First-principles data

N_O defect near the interface between amorphous Al2O3 and the amorphous InGaZnO4 beneath it, 5.2 Å into the amorphous Al2O3 from interface 2, at a site bonded to 3 Al / hybrid DFT (HSE06) (remark: one site in one model) / total spin magnetic moment (q = +4) 1 μB / d_min of the N atom (bond to O, q = +4) 1.275 Å / intrinsic atomic orbital (IAO) partial charge of N in charge state +4 0.15 e / largest local magnetic moment by Hirshfeld analysis, on N, charge state +4 0.57 μB
regular Si-Si bond + F, near the SiO2/Si0.25Ge0.75(001) interface (Si0.25Ge0.75 relaxed), 0.7 Å into the Si0.25Ge0.75 from interface 2 / hybrid DFT (HSE06) (remark: one site in one model) / total spin magnetic moment (q = +1) 0.00 μB / d_min of the F atom (bond to Si, q = +1) 1.784 Å / intrinsic atomic orbital (IAO) partial charge of F in charge state +1 -0.47 e
a Ga dangling bond (backed by three N) with added NH2 near the interface of Si3N4 on the polar faces of Al0.25Ga0.75N, 0.6 Å into the Al0.25Ga0.75N from interface 1, the metal face, (0001), of Al0.25Ga0.75N against Si3N4 / hybrid DFT (HSE06) (remark: one site in one model; the passivant also bonds to other atoms; its depth differs with its charge) / total spin magnetic moment (q = +1) 1 μB / largest local magnetic moment by Hirshfeld analysis, on N, charge state +1 0.42 μB
O vacancy near the amorphous ZrO2/amorphous SiO2 interface, 5.6 Å into the amorphous SiO2 from interface 2, at a site bonded to 2 Si / hybrid DFT (HSE06) (remark: one site in one model) / total spin magnetic moment (q = 0) 0.00 μB / d(Si–Si), shortest across the vacancy in the 0 charge state 2.35 Å